Simulation summary

With r2SCAN-L, we obtain for monoclinic Pb5SnSeTeS4 [Pm] (remark: doubtful: it includes the strain energy of another functional's geometry) a ΔE_mix vs. Pm SnPb5SeTe5 and Pm SnPb5SeS5 of 20.55 meV per atom.
With r2SCAN50, we obtain for monoclinic Pb5SnSeTe2S3 [Pm] (remark: doubtful: it includes the strain energy of another functional's geometry) a ΔE_mix vs. Pm SnPb5SeTe5 and Pm SnPb5SeS5 of 33.53 meV per atom.